## vanadium cobalt nickel silicide VCoNiSi6 (I4mm)
r²SCAN results
DOS near EF (about ±0.2 eV): 0.295 states/eV per atom

## tungsten molybdenum silicide WMoSi4 (Cmmm), (100) slab, 11.2-Å-thick slab
GGA-PBEsol results
DOS near EF (about ±0.2 eV): 0.400 states/eV per atom

## Ge2Si4W3 (010) (C2/m), 6.8-Å-thick slab
GGA-PBE results
DOS near EF (about ±0.2 eV): 0.689 states/eV per atom

## intermetallic ScVMnCo (P4mm)
GGA-PBEsol results
remark: doubtful
DOS near EF (about ±0.2 eV): 0.436 states/eV per atom
average band velocity magnitude at EF: 2.345 10⁵ m/s

## TiVO4 (Cmmm), (010) surface, 13.0 Å film
DFT-LDA results
DOS near EF (about ±0.2 eV): 0.397 states/eV per atom
spin polarisation in the vicinity of the Fermi level: 98.16 %
highest spin moment of any atom: 1.017 μ_B

## intermetallic GaAlBi2 (P3m1)
r²SCAN results
remark: doubtful
DOS near EF (about ±0.2 eV): 0.018 states/eV per atom

## CMoNNb (11-20) (P3m1), 5.9-Å-thick slab
r²SCAN results
DOS near EF (about ±0.2 eV): 0.372 states/eV per atom

## orthorhombic Fe2N (001), 7.1-Å-thick slab
GGA-PBEsol results
DOS near EF (about ±0.2 eV): 0.997 states/eV per atom
spin polarisation in the vicinity of the Fermi level: -35.48 %
highest spin moment of any atom: 2.447 μ_B

## GeSiTi (C2/c)
GGA-PBE results
DOS near EF (about ±0.2 eV): 0.366 states/eV per atom

## intermetallic ScAg2, (001) surface slab, t ≈ 14 Å, outermost Ag atoms replaced with Cu
GGA-PBEsol results
DOS near EF (about ±0.2 eV): 0.776 states/eV per atom

## CV2 (P-3m1)
GGA-PBE results
DOS near EF (about ±0.2 eV): 0.538 states/eV per atom
average band velocity magnitude at EF: 2.216 10⁵ m/s

## palladium arsenide PdAs2, (001) surface slab, t ≈ 9 Å, outermost As atoms replaced with Sb
GGA-PBEsol results
DOS near EF (about ±0.2 eV): 0.391 states/eV per atom